DFT results

At the LDA level, the F4IrO2Rb2 (110) surface (space group C2/m) (15.5 Å film) shows a DOS near EF (about ±0.2 eV) of 0.566 states/eV per atom, a spin polarisation near the Fermi level of 96.85 % and a maximum atom-resolved spin moment of 0.402 μ_B.
According to r2SCAN, Ca4Pt3 (space group R-3m) has a DOS near EF (about ±0.2 eV) of 0.339 states/eV per atom.
According to TM, the AlO4W (010) surface (space group P21/c) (9.0 Å film) has a DOS near EF (about ±0.2 eV) of 0.418 states/eV per atom.
At the HSE06 level, the Co5Fe (110) surface (space group P4/mmm) (6.9 Å film) (remark: doubtful: the cells may be in different spin or electronic states, so their differences needn't come from the stated change) shows a DOS near EF (about ±0.2 eV) of 0.276 states/eV per atom, a spin polarisation near the Fermi level of -33.65 % and a maximum atom-resolved spin moment of 3.320 μ_B.
According to r2SCAN+SOC, the Mg2Pt (101) surface (space group I4/mcm) (6.3 Å film) (remark: doubtful) has a DOS near EF (about ±0.2 eV) of 0.391 states/eV per atom.
At the r2SCAN level, Ag4Cu3 (space group I4mm) shows a DOS near EF (about ±0.2 eV) of 0.270 states/eV per atom.
At the r2SCAN level, the (100) surface of VFePtPd (space group I-4m2) (3.8 Å film) shows a DOS near EF (about ±0.2 eV) of 0.809 states/eV per atom, a spin polarisation near the Fermi level of -4.44 % and a maximum atom-resolved spin moment of 3.326 μ_B.
At the rVV10 level, a sheet of Cu2MoBr6 (space group R-3) (1 layer) shows a DOS near EF (about ±0.2 eV) of 0.598 states/eV per atom, a spin polarisation near the Fermi level of 96.57 % and a maximum atom-resolved spin moment of 1.829 μ_B.
At the PBEsol level, the AsLa2Te (110) surface (space group P4/mmm) (12.5 Å film) (remark: doubtful) shows a DOS near EF (about ±0.2 eV) of 0.381 states/eV per atom.
According to PBEsol, the Ga2Ru3V3 (11-20) surface (space group R3m) (10.5 Å film) has a DOS near EF (about ±0.2 eV) of 0.867 states/eV per atom.
According to r2SCAN, the CaPtZn2 (11-20) surface (space group R3m) (6.5 Å film) has a DOS near EF (about ±0.2 eV) of 0.410 states/eV per atom.
According to mBEEF, a (100) film of SrPdAl3 (about 13 Å thick, with Mg for the outermost Al) has a DOS near EF (about ±0.2 eV) of 0.456 states/eV per atom.
According to r2SCAN+rVV10, the (010) surface of Ti3Ir2NiInAl2 (space group Amm2) (18.7 Å film) has a DOS near EF (about ±0.2 eV) of 0.574 states/eV per atom.
At the HSE06 level, CrIr (space group Cmmm) shows a DOS near EF (about ±0.2 eV) of 0.575 states/eV per atom and a Fermi velocity averaged over the Fermi surface of 4.187 10⁵ m/s.
According to WC, the AgAu2 (100) surface (space group Pnma) (11.6 Å film) has a DOS near EF (about ±0.2 eV) of 0.324 states/eV per atom.
According to HSE03, a (110) film of Hf3RhCu2 (about 9 Å thick ({110} on the underlying cubic axes)) has a DOS near EF (about ±0.2 eV) of 0.741 states/eV per atom.
According to LDA, the CGeSi3 (11-20) surface (space group R-3m) (5.4 Å film) has a DOS near EF (about ±0.2 eV) of 0.298 states/eV per atom.
According to BLYP, Hf2AgCu (space group P4mm) has a DOS near EF (about ±0.2 eV) of 0.536 states/eV per atom and a Fermi velocity averaged over the Fermi surface of 4.836 10⁵ m/s.
According to r2SCAN+rVV10, Pt5WZn4 (space group P4/mmm) has a DOS near EF (about ±0.2 eV) of 0.315 states/eV per atom.
According to PBEsol, the C3Si2Ta (11-20) surface (space group P3m1) (4.2 Å film) (remark: doubtful) has a DOS near EF (about ±0.2 eV) of 0.450 states/eV per atom.
According to HSE06, Mg6Pd2Zn (space group P-3m1) has a DOS near EF (about ±0.2 eV) of 0.230 states/eV per atom.
At the HSE06 level, the BCrW (100) surface (space group Immm) (9.1 Å film) shows a DOS near EF (about ±0.2 eV) of 0.357 states/eV per atom.
At the r2SCAN level, the As2HfNi (100) surface (space group P4/nmm) (7.6 Å film) shows a DOS near EF (about ±0.2 eV) of 0.720 states/eV per atom.
At the LDA level, the CuInSc (11-20) surface (space group P63/mmc) (6.7 Å film) (remark: doubtful) shows a DOS near EF (about ±0.2 eV) of 0.970 states/eV per atom.
According to optB88-vdW, a (010)-oriented film of AlZnZr2 (about 8 Å thick (on the ordered crystal's own axes)) has a DOS near EF (about ±0.2 eV) of 1.267 states/eV per atom.
At the vdW-DF2 level, CrCo5 (space group Cm) (remark: doubtful) shows a DOS near EF (about ±0.2 eV) of 1.267 states/eV per atom, a spin polarisation near the Fermi level of -6.61 % and a maximum atom-resolved spin moment of 1.061 μ_B.
At the PBEsol level, the Ag2Ca4Ga (10-11) surface (space group R-3m) (8.8 Å film) shows a DOS near EF (about ±0.2 eV) of 0.564 states/eV per atom.
At the HSE06 level, a (001)-oriented film of calcium ruthenium trioxide (about 8 Å thick) shows a DOS near EF (about ±0.2 eV) of 0.102 states/eV per atom, a spin polarisation near the Fermi level of -100 % and a maximum atom-resolved spin moment of 1.251 μ_B.
At the r2SCAN level, the GaIrSc (10-10) surface (space group P-62m) (18.2 Å film) shows a DOS near EF (about ±0.2 eV) of 0.591 states/eV per atom.
According to r2SCAN, the AsRh2SiSr (100) surface (space group I4mm) (4.1 Å film) (remark: doubtful) has a DOS near EF (about ±0.2 eV) of 0.481 states/eV per atom.
At the r2SCAN+SOC level, BaSrZnAl (space group R3m) shows a DOS near EF (about ±0.2 eV) of 1.033 states/eV per atom and a Fermi velocity averaged over the Fermi surface of 2.501 10⁵ m/s.
At the optB88-vdW level, the Al3CoNiRh (11-20) surface (space group P3m1) (4.1 Å film) shows a DOS near EF (about ±0.2 eV) of 0.686 states/eV per atom and a maximum atom-resolved spin moment of 0.000 μ_B.